Computed values

surface decomposition of CH2NH2* to CHNH2* + H* on the Si termination of tetragonal-phase MoSi2(112) was studied in harmonic transition-state theory on rev-vdW-DF2 (remark: this method missed its lab check on barriers; the surface itself rearranges), where its log10 of the reverse reaction rate per site in s⁻¹ at unit coverages and 300 °C equals 2.7.

Within B2GP-PLYP-D3(BJ)//ωB97X-D3(BJ), gaseous Mo(NtBu)Me2⁻ (doublet, anion of: (tert-butylimido)dimethylmolybdenum) (remark: a ground state's spin is unsure) is found to have a quartet-state electronic energy with respect to the doublet state of 0.21 eV.

The reaction O(surface) + 2 HF(g) → 2 F(surface) + H2O(g) on restructured clean m-HfO2(001) after substituting 2 F for each of 11.4 O atoms per nm² (1.05 nm² cell) was studied in rev-vdW-DF2//r²SCAN+rVV10 (remark: not checked against measurements; a rebuilt layer, which a real surface needn't reach), where its mean ΔE_rxn from zero up to this coverage equals -1.71 eV and its average ΔE of reaction over the coverage range from 8.5 per nm² to the present coverage equals -1.24 eV.

the electron-induced heterolytic cleavage GaCl3(PH3) → GaCl2(PH3)⁺ + Cl⁻ in the gas phase was studied in PBE0-D3(BJ)//ωB97X-D3(BJ) (remark: not checked against measurements), where its thermochemical onset at 0 K equals 7.49 eV.

TaBr5 adsorbed on hydroxylated α-Al2O3(0001), with 15.3 bridging OH per nm² (coverage 0.73 per nm², intact) was studied in rev-vdW-DF2//r²SCAN+rVV10 (remark: not checked against measurements; at best metastable, as a reacted form is lower in r2SCAN+rVV10; a bond of the surface opens), where its adsorption energy, defined as E(adsorbate/surface) − E(surface) − E(free adsorbate) equals -1.04 eV.

The band of the Si-H stretch of SiH bonded to two Ge and Si (one mode per cell) at the reacting site after the step SiH2Cl2(g) → SiHCl2* + H* (at the two atoms of one dimer (bare Si and bare Si)) on clean Si0.5Ge0.5(001)-2×1 (2.5 nm² cell) was studied in DFT (PBEsol) (remark: the product may have lower forms), where its average bond length for the stretching mode equals 1.507 Å.

Within r²SCAN+rVV10, the band of the symmetric B-H stretch of BH2 bonded to two Ge (one mode per cell) at the reacting site after the step BH3(g) → BH2* + H* (at the two atoms of one dimer (bare Ge and bare Ge)) on bare silicon (001) surface with a 2×1 reconstruction (2.4 nm² cell) (remark: the product may have lower forms) is found to have an average bond length for the stretching mode of 1.198 Å and a Cartesian spring constant between the bonded atoms along the internuclear axis of 21.3 eV/Å².

La,Gd-codoped polar orthorhombic (Pca2_1) ZrO2 with La on 3.12% and Gd on 3.12% of the cation sites and compensating vacancies on 1.56% of the O sites (stress-free, one quasi-random Zr30LaGdO63 cell, uniform polarization reversal with the polar and spacer layers swapping roles) was studied in HSE06 on r²SCAN+rVV10 geometries (remark: 4f levels left out), where its calculated energy gap (at the transition state) equals 5.08 eV.

the gas-phase dissociative electron attachment e⁻ + CoH2F → CoH2 + F⁻ was studied in PBE0-D3(BJ)//ωB97X-D3(BJ) (remark: not checked against measurements; a ground state's spin is unsure; a species has a lower, rearranged form), where its thermochemical onset at 0 K equals -0.23 eV.

One Ar atom in a-Si3N4 (at one cell's lowest site, centred 2.66 Å from the nearest atom of the undisturbed glass, closest contact Ar to N 2.79 Å, at rest) was studied in r²SCAN+rVV10 (remark: a learned potential made the glass), where its highest harmonic eigenfrequency of the guest with the glass immobilised equals 230 cm^-1, its harmonic wavenumber ν̃ of the 2nd highest guest mode in a rigid glass matrix equals 180 cm^-1 and its 3rd highest guest harmonic frequency in the frozen-host approximation equals 160 cm^-1.

the asymmetric 39° grain boundary (2 -1 2)/(3 -7 14) in C11b WSi2 was studied in DFT (PBEsol) (remark: not checked against measurements; a lower structure may exist), where its grain-boundary energy γGB equals 2.36 J/m2.

A surface Ta atom (bonded to 5 N, and to N of the adsorbate; 0.5 Å below the adsorbate-free surface's top heavy atom) beside reacted SiMe3(NHSiMe3) (split into C3H10NSi (on Ta) and C3H9Si (on Ta)) on bare cubic TaN(100), distorted (coverage 0.65 per nm²) was studied in r²SCAN on r²SCAN+rVV10 geometries (remark: the thin slab distorts; the surface is metastable, as it has a lower form; other products may be lower), where its ground-state QTAIM charge of Ta equals 2.13 e and its Bader charge on Ta in the core-hole state, including the charge of the hole equals 1.62 e.

Within RPBE, a silicon substitutional (SiTi) in α-titanium (remark: the same calculation in PBEsol missed its lab check) is found to have an isotropic elastic dipole (positive for lattice expansion) of -4.9 eV.

1L-Ga2Se3 (α-In2Se3 type) (at -4% biaxial strain, in a form that is polar, but stacked as AbBaC, on the polar form's lattice) was studied in DFT (PBEsol) (remark: not checked against measurements; the gap closes away from the polar form, so it's sensitive to the k-mesh), where its total energy referenced to the polar state equals 22.35 meV per 5-atom cell.

the gas-phase reaction Al(CH3CH(CH3)O)(CH3)2 + Si(OH)2(OSiH3)2 → Al(OSi(OH)(OSiH3)2)(CH3)2 + CH3CH(CH3)OH (second reactant: a molecular model of a geminal silanol; surface modeled: silica) was studied in collision theory for hard spheres 5 Å across (remark: not checked against measurements; no saddle was found, and the real rate may be far lower; the pair has a much lower bound form, so the molecule may stay on the site instead), where its log10 of an upper limit on the rate constant (cm³ molecule⁻¹ s⁻¹) at 100 °C in the high-pressure limit equals -9.6, its log10 of an upper limit on the rate constant (cm³ molecule⁻¹ s⁻¹) at 200 °C in the high-pressure limit equals -9.5, its log10 of an upper limit on the rate constant (cm³ molecule⁻¹ s⁻¹) at 300 °C in the high-pressure limit equals -9.5 and its log10 of an upper limit on the rate constant (cm³ molecule⁻¹ s⁻¹) at 400 °C in the high-pressure limit equals -9.5.

vacancy-compensated Mg-doped wurtzite Al0.75Sc0.25N (Mg on 18.8% of cation sites, vacancies on 6.25% of N sites) (stress-free, one quasi-random Al27Sc12Mg9N45 cell) was studied in r²SCAN+rVV10, where its effective coordination of Al atoms equals 3.9, its mean bond length at Al sites equals 1.901 Å, its effective coordination of Mg atoms equals 3.3, its mean bond length at Mg sites equals 2.033 Å, its effective coordination of Sc atoms equals 4.0 and its mean bond length at Sc sites equals 2.098 Å.

Within CCSD(T) with measured sublimation enthalpies, the reaction Ru(CH2CHCHCH2)(PhEt)(g) + 12 HCOOH(g) → Ru(s) + 24 CO(g) + 20 H2(g) (PhEt: ethylbenzene) is found to have a ΔH_rxn(298 K) of 16.95 eV.

A C atom (in C5H7O2; bonded to 3 H and C; one of 2 alike) of reacted acetylacetone (enol) (split into C5H7O2 (on Zn) and H (on O)) on hydroxylated wurtzite ZnO(0001) (5.6 bridging OH/nm²) (coverage 0.92 per nm²) was studied in r²SCAN ΔSCF on r²SCAN+rVV10 geometries (remark: not checked against measurements; the slab has an unscreened polarization field; other products may be lower), where its carbon 1s core-electron binding energy shift (ΔCEBE) relative to the C site bonded to 3 H and one C in gaseous H(acac), 1.50 Å from its non-hydrogen neighbor equals -1.91 eV, its initial-state part of the C 1s shift (relative to C bonded to 3 H and C in gaseous Hacac, 1.50 Å from its heavy neighbour) equals -0.64 eV and its final-state (screening) part of the C 1s shift (relative to C bonded to 3 H and C in gaseous Hacac, 1.50 Å from its heavy neighbour) equals -1.27 eV.

A Zn atom (bonded to 4 O; 3.48 Å from the defect) at an O vacancy holding one H (charge +1; as H on metal; the missing O was bonded to 3 In; nearest metals In at 2.0 Å, In at 2.1 Å, In at 2.3 Å, Zn at 3.1 Å and In at 3.1 Å) in amorphous InGaZnO4 was studied in HSE06 on r²SCAN geometries (remark: such values missed their lab check; a learned potential made the glass), where its ⁶⁷Zn quadrupolar coupling constant C_Q equals 23.6 MHz.

The band of the O-H stretch of weakly hydrogen-bonded OH bonded to Si (the higher in wavenumber of 2 such; one mode per cell) at the reacting site before the step Hf-O-H* + HfCl4 → Hf-O-HfCl3* + HCl (earlier: HfCl4 binds at O-H and loses Cl as HCl, then H2O replaces the grafted group's Cl with OH, releasing HCl (three times)) on α-cristobalite SiO2(101) surface with 4.9 single silanol groups per nm² (1.6 nm² cell) was studied in r²SCAN+rVV10 (remark: such values missed their lab check in r2SCAN+rVV10; rough for a hydrogen-bonded group), where its anharmonic frequency (Morse estimate) equals 3554 cm^-1.

the gas-phase dissociative electron attachment e⁻ + AlCl2(OPh) → AlCl2 + OPh⁻ was studied in B2GP-PLYP-D3(BJ)//ωB97X-D3(BJ) (remark: not checked against measurements), where its thermochemical onset at 0 K equals 1.89 eV.

Within ωB97M-V/C-PCM//B3LYP-D4, the aqueous cleavage of the Si-O bond of Si(OH)3-OSiH3 (a cluster model of SiO2) by HF (no further explicit waters, etchant at 1 mol/L, associative path) (remark: this method missed its lab check) is found to have a ΔGRC relative to isolated reactants (T = 25 °C) of 7.4 kJ mol⁻¹, a free energy of TS1 (Si–F formation with H transfer) relative to the isolated reactants at 25 °C of 101.2 kJ mol⁻¹, a G_rel of the intermediate (adduct, 25 °C, separated reactants as reference) of 9.9 kJ mol⁻¹, a G(TS2) − G(separated reactants) for Si–O bond breaking with H transfer at 25 °C of 95.4 kJ mol⁻¹ and a Gibbs free energy of the product complex relative to the separated reactants at 25 °C of -3.5 kJ mol⁻¹.

Within ωB97M-V//ωB97X-D3(BJ), the gas-phase dissociative ionization e⁻ + Ru(CO)2(NH3) → Ru(CO)2⁺ + NH3 + 2 e⁻ (remark: not checked against measurements; unsure, as CCSD(T) disagrees) is found to have a thermochemical onset at 0 K of 8.57 eV.

Within r²SCAN+rVV10, wurtzite AlN alloyed with Mg and Zr at 8.33% and 8.33% of the cation sites, respectively ((0001) film at +3% biaxial strain, one quasi-random Al40Mg4Zr4N48 cell) is found to have an effective coordination of Al atoms of 3.9, a mean bond length at Al sites of 1.921 Å, an effective coordination of Mg atoms of 4.0, a mean bond length at Mg sites of 2.091 Å, an effective coordination of Zr atoms of 4.1 and a mean bond length at Zr sites of 2.085 Å.